A Ga atom (neighbours O at 1.82, 1.86, 1.87 and 1.87 Å; nearest metal Ga at 2.85 Å; 4.71 Å from the defect) at an O vacancy (charge +1; the missing O was bonded to 1 In, 1 Ga and 1 Zn; nearest metals Zn at 1.9 Å, In at 2.1 Å, Ga at 2.1 Å, Ga at 3.1 Å and Zn at 3.7 Å) in amorphous InGaZnO4 of low density (4.75 g/cm³) was studied in LAK on r²SCAN geometries (remark: not checked against measurements; a learned potential made the glass; the isotropic part lacks core polarization; this form is never the stable one in HSE06), where its isotropic ⁶⁹Ga hyperfine interaction A_iso equals 45.2 MHz, its ⁶⁹Ga hyperfine tensor eigenvalue closest to zero equals 41.5 MHz, its ⁶⁹Ga hyperfine principal value (intermediate in magnitude) equals 41.8 MHz and its largest-magnitude ⁶⁹Ga A-tensor principal component equals 52.2 MHz.

Within r2SCAN, a Ga atom (neighbours O at 1.81, 1.88, 1.88 and 1.91 Å; nearest metal Ga at 3.08 Å; 4.9 Å from the defect) at an O vacancy (charge +1; the missing O was bonded to 3 Ga; nearest metals Ga at 1.7 Å, Ga at 1.9 Å, Ga at 2.6 Å, Zn at 3.4 Å and Ga at 3.4 Å) in a-In–Ga–Zn–O with cation ratio In:Ga:Zn = 1:4:1 (remark: not checked against measurements; a learned potential made the glass; this method's Ga and In couplings were 30 to 70% too small in two measured radicals; the isotropic part lacks core polarization; this form is never the stable one in HSE06) is found to have an isotropic ⁶⁹Ga hyperfine interaction A_iso of 23.2 MHz, a ⁶⁹Ga hyperfine tensor eigenvalue closest to zero of 21.9 MHz, a ⁶⁹Ga hyperfine principal value (intermediate in magnitude) of 22.2 MHz and a largest-magnitude ⁶⁹Ga A-tensor principal component of 25.5 MHz.

A Ga atom (neighbours O at 1.85, 1.85, 1.86, 1.89 and 2.29 Å; nearest metal Ga at 3.00 Å; 3.01 Å from the defect) at interstitial H (charge 0; as H on metal; nearest metals Ga at 2.0 Å, Ga at 2.4 Å, Ga at 2.9 Å, Ga at 3.0 Å and Ga at 3.0 Å) in amorphous Ga-Zn oxide (Ga:Zn = 5:1) was studied in HSE06 on r²SCAN geometries (remark: a learned potential made the glass; this method's Ga and In couplings were 30 to 70% too small in two measured radicals; the isotropic part lacks core polarization; this form is never the stable one in HSE06), where its isotropic ⁶⁹Ga hyperfine interaction A_iso equals -14.6 MHz, its ⁶⁹Ga hyperfine tensor eigenvalue closest to zero equals -13.7 MHz, its ⁶⁹Ga hyperfine principal value (intermediate in magnitude) equals -14.6 MHz and its largest-magnitude ⁶⁹Ga A-tensor principal component equals -15.5 MHz.

A Ga atom (neighbours O at 1.84, 1.87, 1.90, 2.00 and 2.10 Å; nearest metal Ga at 2.91 Å; 1.99 Å from the defect) at an O vacancy (charge +1; the missing O was bonded to 3 Ga; nearest metals Ga at 1.7 Å, Ga at 2.0 Å, Ga at 2.3 Å, Ga at 3.1 Å and Ga at 3.2 Å) in amorphous Ga2O3 was studied in HSE06 on r²SCAN geometries (remark: not checked against measurements; a learned potential made the glass; this method's Ga and In couplings were 30 to 70% too small in two measured radicals; the isotropic part lacks core polarization; this form is never the stable one in HSE06), where its isotropic ⁶⁹Ga hyperfine interaction A_iso equals 74.0 MHz, its ⁶⁹Ga hyperfine tensor eigenvalue closest to zero equals 64.0 MHz, its ⁶⁹Ga hyperfine principal value (intermediate in magnitude) equals 65.0 MHz and its largest-magnitude ⁶⁹Ga A-tensor principal component equals 94.0 MHz.

Within LAK on r²SCAN geometries, a Ga atom (neighbours O at 1.83, 1.88, 1.94 and 2.08 Å; nearest metal Ga at 2.72 Å; 1.84 Å from the defect) at an O vacancy (charge +1; the missing O was bonded to 2 Ga and 1 Zn; nearest metals Ga at 1.6 Å, Ga at 1.8 Å, Zn at 2.5 Å, Ga at 3.0 Å and Zn at 3.3 Å) in Ga-Zn-O in the amorphous phase (Ga:Zn at. ratio 1:1) (remark: not checked against measurements; a learned potential made the glass; the isotropic part lacks core polarization; this form is never the stable one in HSE06) is found to have an isotropic ⁶⁹Ga hyperfine interaction A_iso of 362 MHz, a ⁶⁹Ga hyperfine tensor eigenvalue closest to zero of 321 MHz, a ⁶⁹Ga hyperfine principal value (intermediate in magnitude) of 326 MHz and a largest-magnitude ⁶⁹Ga A-tensor principal component of 439 MHz.

Within HSE06 on r²SCAN geometries, a Ga atom (neighbours O at 1.85, 1.90, 1.94, 1.97 and 2.08 Å; nearest metal Ga at 2.91 Å; 5.39 Å from the defect) at an O vacancy (charge +1; the missing O was bonded to 2 Ga and 2 Zn; nearest metals Ga at 2.2 Å, Ga at 2.3 Å, Zn at 2.4 Å, Zn at 2.6 Å and Ga at 3.5 Å) in Ga-Zn-O in the amorphous phase (Ga:Zn at. ratio 2:1) (remark: not checked against measurements; a learned potential made the glass; this method's Ga and In couplings were 30 to 70% too small in two measured radicals; the isotropic part lacks core polarization; this form is never the stable one in HSE06) is found to have an isotropic ⁶⁹Ga hyperfine interaction A_iso of 41.6 MHz, a ⁶⁹Ga hyperfine tensor eigenvalue closest to zero of 40.2 MHz, a ⁶⁹Ga hyperfine principal value (intermediate in magnitude) of 40.4 MHz and a largest-magnitude ⁶⁹Ga A-tensor principal component of 44.4 MHz.

Within HSE06 on r²SCAN geometries, a Ga atom (neighbours O at 1.82, 1.84 and 1.88 Å; nearest metal Ga at 2.85 Å; 1.9 Å from the defect) with the most spin in its sphere at an O vacancy (charge +1; the missing O was bonded to 3 Ga; nearest metals Ga at 1.7 Å, Ga at 1.9 Å, Ga at 2.2 Å, Ga at 3.4 Å and Ga at 3.5 Å) in a-In–Ga–Zn–O with cation ratio In:Ga:Zn = 1:3:2 (remark: not checked against measurements; a learned potential made the glass; this method's Ga and In couplings were 30 to 70% too small in two measured radicals; the isotropic part lacks core polarization; this form is never the stable one in HSE06) is found to have an isotropic ⁶⁹Ga hyperfine interaction A_iso of 1452 MHz, a ⁶⁹Ga hyperfine tensor eigenvalue closest to zero of 1383 MHz, a ⁶⁹Ga hyperfine principal value (intermediate in magnitude) of 1387 MHz and a largest-magnitude ⁶⁹Ga A-tensor principal component of 1588 MHz.

A Ga atom (neighbours O at 1.83, 1.85 and 1.88 Å; nearest metal Ga at 2.97 Å; 1.94 Å from the defect) with the most spin in its sphere at an O vacancy (charge +1; the missing O was bonded to 1 Ga and 2 Zn; nearest metals Ga at 1.9 Å, Zn at 2.1 Å, Zn at 2.5 Å, Zn at 3.2 Å and Ga at 3.3 Å) in amorphous In-Ga-Zn oxide (In:Ga:Zn = 1:1:2) was studied in r2SCAN (remark: not checked against measurements; a learned potential made the glass; this method's Ga and In couplings were 30 to 70% too small in two measured radicals; the isotropic part lacks core polarization; this form is never the stable one in HSE06), where its isotropic ⁶⁹Ga hyperfine interaction A_iso equals 1884 MHz, its ⁶⁹Ga hyperfine tensor eigenvalue closest to zero equals 1816 MHz, its ⁶⁹Ga hyperfine principal value (intermediate in magnitude) equals 1817 MHz and its largest-magnitude ⁶⁹Ga A-tensor principal component equals 2020 MHz.

Within LAK on r²SCAN geometries, a Ga atom (neighbours O at 1.86, 1.89 and 1.89 Å; nearest metal Ga at 2.86 Å; 1.94 Å from the defect) with the most spin in its sphere at an O vacancy holding one H (charge 0; as H on metal; the missing O was bonded to 3 Ga; nearest metals Ga at 1.9 Å, Ga at 1.9 Å, Ga at 2.0 Å, Ga at 3.1 Å and Ga at 3.6 Å) in In-Ga-O in the amorphous phase (In:Ga at. ratio 1:5) (remark: not checked against measurements; a learned potential made the glass; the isotropic part lacks core polarization; this form is never the stable one in HSE06) is found to have an isotropic ⁶⁹Ga hyperfine interaction A_iso of 4095 MHz, a ⁶⁹Ga hyperfine tensor eigenvalue closest to zero of 4000 MHz, a ⁶⁹Ga hyperfine principal value (intermediate in magnitude) of 4001 MHz and a largest-magnitude ⁶⁹Ga A-tensor principal component of 4284 MHz.

A Ga atom (neighbours O at 1.81, 1.94, 1.94 and 2.07 Å; nearest metal Ga at 2.91 Å; 2.08 Å from the defect) at an O vacancy (charge +1; the missing O was bonded to 3 Ga; nearest metals Ga at 2.0 Å, Ga at 2.1 Å, Ga at 2.4 Å, Ga at 2.8 Å and Ga at 3.3 Å) in amorphous In-Ga oxide (In:Ga = 1:2) was studied in HSE06 on r²SCAN geometries (remark: not checked against measurements; a learned potential made the glass; this method's Ga and In couplings were 30 to 70% too small in two measured radicals; the isotropic part lacks core polarization; this form is never the stable one in HSE06), where its isotropic ⁶⁹Ga hyperfine interaction A_iso equals 558 MHz, its ⁶⁹Ga hyperfine tensor eigenvalue closest to zero equals 538 MHz, its ⁶⁹Ga hyperfine principal value (intermediate in magnitude) equals 539 MHz and its largest-magnitude ⁶⁹Ga A-tensor principal component equals 598 MHz.